Computed values

We ran DFT (r2SCAN) on Mo occupying Ru sites at the coincidence-lattice interface of RuAl(110) against Si-terminated SiC(111) of the 3C polytype (solute at the most compressed of the Ru sites, 1.64 nm² of interface per solute, matching 13:20 surface unit cells, rotated 16.1°, SiC at 0.8% and -1.3% strain) (remark: not checked against measurements; an idealized interface, with no sites tried inside the SiC; the host has moments that may be an artifact) and found that its E_seg vs. substitutional solute in bulk RuAl (E_seg < 0: segregation favored) is 0.24 eV. We ran r2SCAN with half a core hole on an O atom (neighbours Ga at 1.87 Å (which has 4 O), Ga at 1.88 Å (4 O), Ga at 2.07 Å (5 O)) in a-GaZnO (Ga:Zn = 1:1) (defect-free, melt-quenched sample 4, broadened by 1 eV, energy scale aligned to the experimental peak of ZnO) (remark: such values missed their lab check; a learned potential made the glass) and found that its O K-edge absorption threshold (taken at a cross-section of 0.25 Mb) is 532.94 eV, its center of gravity of the O K-edge absorption from 528 to 548 eV is 538.90 eV and its oxygen K-shell absorption peak energy E_p (only peak) is 535.2 eV. We ran DFT (r2SCAN) on Cu solute at the Σ9(114)[1-10] STGB in fcc Ir (solute swapped for an Ir atom 3.0 Å from the plane of the boundary, one per 1.25 nm² of boundary area) (remark: this method missed its lab check) and found that its energy change on moving the solute from a substitutional site in bulk Ir to the segregation site is -0.35 eV. We ran harmonic transition-state theory on r2SCAN+rVV10//rev-vdW-DF2 on the reaction CH3NH2* → CH2NH2* + H* on Al-terminated Ni2Al3(10-11) (remark: the same calculation in rev-vdW-DF2 missed its lab check on barriers) and found that its 200 °C forward rate constant, log10(k/s⁻¹) is -1.0, its 300 °C forward rate constant, log10(k/s⁻¹) is 1.2, its 400 °C forward rate constant, log10(k/s⁻¹) is 2.8, its log₁₀(k_−1/s⁻¹), reverse step, per site with θ = 1 for each reacting adsorbate, T = 300 °C is -3.6 and its reactive sticking coefficient at 300 °C (log10) is -3.6. We ran DFT (r2SCAN) on cerium-doped HfO2, antipolar orthorhombic phase (Pbca), dopant concentration 12.5% of cation sites (coherent with the (001) plane of the polar phase at +2% biaxial strain, in its own most stable orientation, one SQS supercell (Hf28Ce4O64)) (remark: not checked against measurements) and found that its relative energy (polar Pca2_1 film = 0) is -8.2 meV per formula unit. We ran DFT-PBEsol on polar orthorhombic (Pca21) ZrO2 with Sc on 3.12% of the cation sites and V on 3.12% of the cation sites (stress-free, one quasi-random Zr30ScVO64 cell, uniform polarization reversal through the tetragonal structure) (remark: not checked against measurements; probably an upper bound) and found that its ferroelectric switching energy barrier is 27.2 meV per formula unit. We ran hybrid DFT (HSE06) on a pair made of a magnesium atom occupying a zinc lattice site and a tin atom occupying a zinc lattice site in ZnO (charge +1, spin 1/2, about Cs symmetry, nucleus: Zn with 4 O at 1.94 to 2.04 Å, 3.31 Å from the atom with the most spin, mean of 2 alike) (remark: probably depends on the cell's size; the isotropic part lacks core polarization) and found that its ⁶⁷Zn Fermi contact parameter a is 18.3 MHz and its b(⁶⁷Zn) (hyperfine convention A∥ = a + 2b) is 0.26 MHz. We ran r2SCAN+rVV10 on the reaction O-Ni(C5H5)* + N2H4 → O-Ni(NHNH2)* + CpH (co-reactant's ligand exchange; following O-H* + NiCp2 → O-Ni(C5H5)* + CpH; the grafted Ni is bonded to one O of the surface) on OH-terminated α-cristobalite SiO2(101), 4.9 single SiOH/nm² (lateral cell area of 1.63 nm²) and found that its ZPE contribution to the surface reaction barrier E_a, referenced to the adsorbed reactant is -0.15 eV, its zero-point energy correction to the transition-state energy relative to the separated reactants is -0.04 eV, its ZPE correction to the adsorption energy of the unreacted adsorbed state is 0.11 eV and its ZPE(separated products) − ZPE(separated reactants) is -0.03 eV. We ran hybrid DFT (HSE06) on a pair made of a niobium atom occupying a zirconium lattice site and an yttrium atom occupying a zirconium lattice site in monoclinic ZrO2 (space group P21/c) (charge -1, spin 1/2, about C1 symmetry, nucleus: Nb with 7 O at 2.01 to 2.28 Å, part of the defect and with the most spin) (remark: transition-metal guests' couplings missed their lab check; much of the isotropic part may be the PAW potential's error; the PAW potential put a test molecule's isotropic part far off; the orbital term is left out, and may be large) and found that its A_iso(⁹³Nb) is -250 MHz. When a gain peak (mostly the antisymmetric C-H stretch of CH3 bonded to In) in the infrared difference spectrum (after less before, reacting groups only, field normal to the surface, 20 cm-1 line width) of the step InMe3 → InMe2* + Me* on clean Ru(0001) surface (A_cell = 1.0 nm²) is calculated with r2SCAN+rVV10 (remark: such values missed their lab check in r2SCAN+rVV10; the product may have lower forms), the harm. freq. is 3122 1/cm. We ran HSE06 ΔSCF on r2SCAN+rVV10 geometries on a Ti atom (in C6H16N2Ti; bonded to 2 N, and to 2 O of the surface) of the adsorbed product of the step O-H* + O-Ti(NEtMe)3* → (O)2Ti(NEtMe)2* + HNEtMe (earlier: Ti(NEtMe)4 binds at O-H and loses NEtMe as HNEtMe) on hydroxylated anatase TiO2(001) surface (4.7 terminal OH/nm²) (0.78 nm⁻² coverage) (remark: not checked against measurements; the real surface's full reconstruction is left out; the product may have lower forms; less sure for a transition metal in a compound) and found that its core-level Ti 2p3/2 binding-energy shift (relative to Ti bonded to 4 N in gaseous Ti(NEtMe)4) is 1.37 eV. We ran optB88-vdW on rev-vdW-DF2 geometries on an ordered monolayer of the amine C12H27N (R-NH2 → RNH2*, R = dodecyl) on bare CoSi2(111), ending in a Si-Co-Si trilayer (packing density 4.1 molecules/nm², 2 per supercell) (remark: this kind of calculation missed its lab check; such changes were mostly too negative; noisy by about 0.05 eV; not every molecule is bonded to the surface) and found that its ΔWF upon coating is -2.40 eV. We ran HSE06 ΔSCF on r2SCAN geometries on an O atom (neighbours Ga at 1.79 Å (which has 4 O), Ga at 1.89 Å (5 O), In at 2.13 Å (6 O); 3.44 Å from the defect) at an O vacancy holding two H (charge 0; as two H on metals; the missing O was bonded to 1 In, 2 Ga and 1 Zn; nearest metals Ga at 1.7 Å, Zn at 1.8 Å, In at 2.2 Å, Ga at 3.1 Å and In at 3.7 Å) in amorphous oxide with a metal composition of In:Ga:Zn = 2:1:1 (remark: not checked against measurements; a learned potential made the glass) and found that its O 1s core-level binding energy shift relative to the O average in the defect-free film is -0.31 eV. When a pair made of a calcium atom occupying a hafnium lattice site and a tantalum atom occupying a hafnium lattice site in monoclinic HfO2 (most stable geometry for each charge state) is calculated with DD-r2SCAN (remark: the pair may not be bound; the supercell may bias an open shell's anisotropy; not checked against measurements), the lowest principal value of the defect elastic dipole, q = -3, Fermi energy at the valence-band maximum (expansion positive) is 9.8 eV, the middle of the three eigenvalues of the elastic dipole P, charge state q = -3, Fermi level pinned at the VBM, P > 0 for expansion is 12.2 eV and the maximum principal elastic dipole, charge -3, E_F − E_VBM = 0 (positive for expansion) is 25.0 eV. We ran DFT-PBEsol on nitrogen-deficient layered hexagonal GaN (no buckling allowed) with Mg at a cation fraction of 18.8% compensated by vacancies at 6.25% of the nitrogen positions (relaxed lattice parameters and positions (zero stress), one Ga39Mg9N45 SQS, no configurational averaging) (remark: not checked against measurements) and found that its cell parameter a is 3.382 Å and its c-axis lattice constant is 4.569 Å. When a manganese atom occupying a hafnium lattice site in ordered Hf0.5Zr0.5O2 (space group Pc) (polar orthorhombic phase, Hf and Zr in alternate (001) planes, charge 0, spin 3/2, about C1 symmetry, nucleus: O with 1 Mn at 1.92 Å, 1 Hf at 2.23 Å and 1 Zr at 2.24 Å, 1.92 Å from the atom with the most spin) is calculated with PBEsol on HSE06 geometries, the ¹⁷O Fermi contact term is 0.07 MHz, the ¹⁷O dipolar hyperfine coupling T (A∥ = a_iso + 2T) is 4.23 MHz, the ¹⁷O quadrupole coupling constant is -4.42 MHz and the integrated spin magnetization in the atom's Voronoi volume is 0.065 electrons. We ran RPBE on r2SCAN geometries on a lithium atom occupying a titanium lattice site in Ti3SiC2 (space group P63/mmc) (most favorable crystallographically distinct site) (remark: not checked against measurements) and found that its heat of solution of lithium (references: bulk Li and bulk Ti) is 2.87 eV. We ran PBE0-D3(BJ) on r2SCAN+rVV10 geometries on the reaction Te-O + NH3 → Te-NH2 + H-O of one molecule with one Te-O bond in amorphous TeO2 (lowest found in a search over such bonds) (remark: barely checked against measurements; a learned potential made the glass; probably about 0.2 eV too low, to judge by coupled cluster on molecules) and found that its transition-state energy relative to the gas-phase molecule and pristine glass is 0.55 eV. We ran harmonic transition-state theory on RPBE//rev-vdW-DF2 on bond cleavage in MoO2Br2* forming MoOBr2* + O* on Si-terminated tetragonal MoSi2(112) after preadsorption of 12.1 O atoms nm⁻² (lateral cell area: 1.24 nm²) (remark: the surface itself rearranges; the layer rearranges into a higher form than its reference, and a lower one may exist; it may split as it lands; the layer has a lower arrangement that the search missed; may include a further rebuilding of the surface; only an estimate, as no saddle converged; may be too fast, as any rise to the separated fragments isn't counted) and found that its 200 °C forward rate constant, log10(k/s⁻¹) is -5.2, its 300 °C forward rate constant, log10(k/s⁻¹) is -2.2 and its 400 °C forward rate constant, log10(k/s⁻¹) is -0.2. We ran HISS on N on O's site near the interface of amorphous Al2O3 on β-Ga2O3(-201) (3.3 Å deep, β-Ga2O3 side of interface 1) (remark: one site in one model; a metastable level in HSE06; an unsure charge correction; the same calculation in HSE06 missed its lab check) and found that its ε(+4/+3) above the β-Ga2O3 valence band maximum is 1.31 eV. We ran DFT-PBEsol on antimony on Si sites in the tetragonal MoSi2(110) / Ti-terminated TiN(111) coincidence interface (solute coverage 1 atom per 0.71 nm², 4:9 coincidence cell, 0.1° rotation, TiN strained 0.9% and 0.6%) (remark: not checked against measurements; an idealized interface, with no sites tried inside the TiN) and found that its lowest segregation energy, referenced to a substitutional site in bulk MoSi2 (negative values favour segregation) is -0.53 eV. When a pair made of an aluminum atom occupying a silicon lattice site and an interstitial hydrogen atom in 3C-SiC (space group F-43m) (3C host, defect with charge 0 and Cs point-group symmetry) is calculated with HSE06 at r2SCAN's lattice, the d(H–C) at the defect is 1.106 Å and the d(Al–H) at the defect is 1.697 Å. When an In atom (bonded to 5 O and 1 H; to 6 O without the defect; 2.30 Å from the defect) at an O vacancy holding one H (charge +1; as H on metal; the missing O was bonded to 1 In, 2 Ga and 1 Zn; nearest metals Ga at 1.8 Å, In at 2.3 Å, Ga at 2.8 Å, Zn at 2.9 Å and Zn at 3.2 Å) in amorphous oxide with a metal composition of In:Ga:Zn = 1:4:1 is calculated with HSE06 on r2SCAN geometries (remark: such values missed their lab check, which had only other elements; a learned potential made the glass), the indium-115 quadrupolar coupling C_Q is -339 MHz. When a Zn atom (bonded to 3 O at 2.00 to 2.05 Å and 1 Zn at 2.78 Å; 1.7 Å from the defect's centre; 1.4 Å into the amorphous InGaZn4O7 from the interface) at an O vacancy (charge 0; 2.2 Å into the amorphous InGaZn4O7 from the interface) in a stack of amorphous Al2O3 on an amorphous InGaZn4O7 substrate is calculated with PBEsol ΔSCF on HSE06 geometries (remark: atoms' shifts narrowly missed their lab check; one small model of the interface), the change in the same atom's Zn 2p binding energy on introducing the defect is 0.16 eV, the initial-state Zn 2p binding energy shift relative to the same atom in the defect-free structure is 0.76 eV and the final-state relaxation contribution to the Zn 2p BE shift vs. the same atom with no defect is -0.60 eV. We ran harmonic transition-state theory on optB88-vdW//rev-vdW-DF2 on the surface reaction CHCCHCHCCH_ads → CHCCHCHCC_ads + H_ads on single-crystal Rh(100) (remark: the same calculation in rev-vdW-DF2 missed its lab check on barriers) and found that its 200 °C forward rate constant, log10(k/s⁻¹) is 5.6, its 300 °C forward rate constant, log10(k/s⁻¹) is 7.0, its 400 °C forward rate constant, log10(k/s⁻¹) is 8.0, its log₁₀(k_−1/s⁻¹), reverse step, per site with θ = 1 for each reacting adsorbate, T = 300 °C is 6.8 and its reactive sticking coefficient at 300 °C (log10) is 0.0. We ran r2SCAN ΔSCF on an In atom (with a share of the trapped electrons; neighbours O at 2.12, 2.14, 2.17 and 2.29 Å; nearest metal Ga at 2.66 Å; 1.8 Å from the defect) at an O vacancy (charge 0; the missing O was bonded to 1 In and 2 Ga; nearest metals Ga at 1.5 Å, In at 1.8 Å, Ga at 2.3 Å, Ga at 3.2 Å and Ga at 3.4 Å) in amorphous In-Ga oxide (In:Ga = 1:5) (remark: not checked against measurements; a learned potential made the glass) and found that its In 3d core-level binding energy shift relative to the In average in the defect-free film is -0.19 eV. When vanadium diffusion by exchange with a vacancy in Ti2AlC (space group P63/mmc) (V substituting for Al together with an Al vacancy as the initial state, whose lowest-energy solute-vacancy complex places V on an Ti site) is calculated with optB86b-vdW on r2SCAN geometries (remark: the same calculation in r2SCAN missed its lab check; an upper bound; diffusion in real samples may be far faster), the activation energy of diffusion with equilibrium vacancies, referenced to bulk Al is 3.82 eV. We ran ωB97M-V/SMD//B3LYP-D4 on the first intermediate in the aqueous cleavage of the Si-N bond of Si(NH2)(OH)2-NH2 (a cluster model of silicon nitride) by F⁻ with NH4⁺ (3 further explicit waters, etchant at 1 mol/L, its parts already together, associative path; at this point: adduct) and found that its Si(central)–N(leaving) Wiberg index is 0.73, its q_IAO(central Si) is 1.82 e, its leaving N atom charge (IAO) is -1.01 e and its Wiberg bond index of the newly formed Si–F bond is 0.42. We ran HSE06 at r2SCAN's lattice on a pair made of a silicon atom occupying an aluminum lattice site and a nitrogen monovacancy in AlN (q = 0, C3v) and found that its mean Si–N distance (defect Si to 3 N neighbours) is 1.830 Å. We ran r2SCAN+rVV10 on Au(100) slab, initially bare, with H surface coverage of 23.8 atoms per square nanometre (A = 1.34 nm² per surface cell) (remark: a rebuilt layer, which a real surface needn't reach) and found that its no. of broken back bonds (whole cell) is 32. We ran ωB97M-V/SMD//B3LYP-D4 on the aqueous cleavage of the Ge-Ge bond of Ge(OH)-Ge at a corner of a ten-atom cage cut from germanium and capped with H, as on a (111) face (a cluster model of germanium) by water (associative pathway in pure water, 3 extra explicit H2O) (remark: this method missed its lab check; no saddle was found, so a constrained structure stands in for it; in ωB97M-V/SMD it lies below a neighboring minimum, so is no barrier from that side) and found that its ΔG(TS2, Ge–Ge cleavage) vs. separated reactants at 25 °C is 138.8 kJ/mol. We ran DFT (r2SCAN) on H interstitial defect in a-In-Ga-Sn-Zn-O (In:Ga:Sn:Zn = 2:1:1:2 at.) (+1 charge state, Ga–OH–In hydroxyl, d(Ga–O) = 1.91 Å, d(In–O) = 2.23 Å, d(H···O) = 1.71 Å to the next O) (remark: a learned potential made the glass; this method's wavenumbers just missed their lab check) and found that its harmonic ν(O-H) is 3280 1/cm, its O–H distance is 0.987 Å and its Bader charge on H is 0.60 e.